DFT results

[optB88-vdW] trigonal Hf₃Zr₃NiBi₂ (P31m), neutral point defect V_Hf, 27-atom cell, μi = μi(pure element) (remark: doubtful: it includes the strain energy of another functional's geometry): formation energy = 2.55 eV
[DFT (LDA)] Fe6B2Si (Immm), neutral Fe vacancy (3-fold site), 36-atom cell, from the pure elements (remark: doubtful: it includes the strain energy of another functional's geometry): formation energy = 2.19 eV
[DFT (LDA)] monoclinic MgSn₄Te₅ (C2/m), neutral point defect V_Te (site 2 of 3), 30-atom cell, μi = μi(pure element): formation energy = 2.12 eV
[DFT-r2SCAN] hexagonal Mo₂GaB (P6₃/mmc), neutral point defect B_Ga, 32-atom cell, μi = μi(pure element): formation energy = 1.62 eV
[DFT-PBEsol] Sr5Au2Ga (Fmmm), neutral Ga vacancy, 32-atom cell, from the pure elements (remark: doubtful: it relaxed to a cell whose proportions differ from the given one's by over 8%): formation energy = 1.16 eV
[TM] tetragonal MgLaGa₂Al (I4̄m2), neutral point defect Mg_Ga, 25-atom cell, μi = μi(pure element) (remark: doubtful: it includes the strain energy of another functional's geometry): formation energy = 1.02 eV
[r²SCAN+D3(BJ)] P (Amm2), neutral Cu interstitial, 24-atom cell, from the pure elements: formation energy = 0.24 eV
[DFT-r2SCAN] monoclinic Ga₅BAs₆ (Cm), neutral point defect Liᵢ, 72-atom cell, μi = μi(pure element) (remark: doubtful): formation energy = 0.11 eV
[DFT-r2SCAN] Cd7STe6 (R3m), neutral Te vacancy (site 3 of 6), 42-atom cell, from the pure elements: formation energy = 2.74 eV
[DFT-PBEsol] trigonal ordered Cd₀.₂₅Zn₀.₇₅S₀.₇₅Se₀.₂₅ (P3m1), neutral point defect V_Zn (next to 4 S), 32-atom cell, μi = μi(pure element): formation energy = 3.76 eV
[PET-OMat-S (machine-learned potential)] Sn3Ge4S3Te4 (Cm), neutral Ge vacancy (site 1 of 4), 42-atom cell, from the pure elements: formation energy = 0.07 eV
[DFT-r2SCAN] trigonal NaSr₂Ta₃O₉ (P3̄m1), neutral point defect Sr_Ta (site 1 of 2), 45-atom cell, μi = μi(pure element) (remark: doubtful): formation energy = 0.52 eV
[PET-MAD-S 1.6 (machine-learned potential)] rhombohedral Ba₃SrPt₃ (R3̄), neutral point defect Srᵢ, 28-atom cell, μi = μi(pure element): formation energy = -0.84 eV
[r²SCAN+rVV10] Rh2PtCuAl8 (C222), neutral Cu-on-Pt antisite, 48-atom cell, from the pure elements: formation energy = 1.49 eV
[DFT-HSE06] trigonal Sr₂Cu₃Al₆ (P31m), neutral point defect V_Cu, 33-atom cell, μi = μi(pure element) (remark: doubtful: it includes the strain energy of another functional's geometry): formation energy = 0.90 eV
[DFT-HSE06] Mo2Se3Te, neutral Te vacancy in a sheet, 36-atom cell, from the pure elements: formation energy = 2.16 eV
[DFT-HSE06] trigonal AuCuInSn₃ (P3m1), neutral point defect V_Cu (next to 2 In and 6 Sn), 36-atom cell, μi = μi(pure element) (remark: doubtful: it includes the strain energy of another functional's geometry): formation energy = 0.24 eV
[SCAN+rVV10] rhombohedral Ba₂Mg₃Al (R3̄m), neutral point defect Ba_Mg, 24-atom cell, μi = μi(pure element) (remark: doubtful: it includes the strain energy of another functional's geometry): formation energy = 0.59 eV
[MACE-MPA-0 (machine-learned potential)] rhombohedral ordered AlP₀.₅As₀.₅ (R3m), neutral point defect V_As (site 4 of 4), 48-atom cell, μi = μi(pure element): formation energy = 3.26 eV
[PET-OMat-S (machine-learned potential)] rhombohedral Ga₄BAs₅ (R3m), neutral point defect V_Ga (site 3 of 4), 70-atom cell, μi = μi(pure element): formation energy = 2.21 eV
[PET-OMAD-S (machine-learned potential)] monoclinic ordered In₀.₂₅Ga₀.₃₇₅Al₀.₃₇₅P (Pm), neutral point defect V_Al (site 1 of 3), 32-atom cell, μi = μi(pure element): formation energy = 4.55 eV
[DFT-HSE06] trigonal YScSb₂ (P3̄m1), neutral point defect V_Y, 36-atom cell, μi = μi(pure element) (remark: doubtful: it includes the strain energy of another functional's geometry): formation energy = 4.94 eV
[DFT-HSE06] trigonal ordered Mg₀.₈₇₅Zn₀.₁₂₅ (P3m1), neutral point defect Mg_Zn, supercell of 72 atoms, under magnesium-rich conditions (remark: doubtful: it includes the strain energy of another functional's geometry): formation energy = 0.05 eV
[DFT-PBEsol] hexagonal FeCo₆P₄ (P6̄m2), neutral point defect V_Co (4-fold site), 33-atom cell, μi = μi(pure element) (remark: not the ground state): formation energy = 0.88 eV